Simulation summary

[PBE+U] F₃MnORb [No. 55]: a-axis lattice constant = 7.787 Å, unit-cell parameter b = 12.23 Å, c = 4.080 Å
[PBE+D3(BJ)] GaIn₂S₃Se [No. 156]: a-axis lattice constant = 3.951 Å, c = 12.76 Å, density = 4.566 g cm⁻³, nearest-neighbor distance averaged over all atoms = 2.484 Å, shortest In–neighbor distance in the first coordination shell = 2.526 Å, longest In–neighbour distance in the first coordination sphere = 2.791 Å
[GGA-PBEsol] GeLi₄O₆Si [No. 8]: a-axis lattice constant = 5.425 Å, unit-cell parameter b = 9.505 Å, c = 4.759 Å, density = 3.038 g cm⁻³, nearest-neighbor distance averaged over all atoms = 1.757 Å, lattice angle β of the conventional cell = 90.18 deg
[GGA-PBE] CdS₄TeZn₄ [No. 160], -1% equibiaxial strain in (0001): a-axis lattice constant = 3.979 Å, c = 49.87 Å, density = 4.588 g cm⁻³, nearest-neighbor distance averaged over all atoms = 2.400 Å, shortest Zn–neighbor distance in the first coordination shell = 2.337 Å, longest Zn–neighbour distance in the first coordination sphere = 2.655 Å